| Compound | Space group | Method | Remark | Bulk modulus [GPa] |
|---|---|---|---|---|
| Ta3AgAu | I4mm | DFT-PBEsol | doubtful: it relaxed to a cell whose proportions differ from the given one's by over 8% | 199 |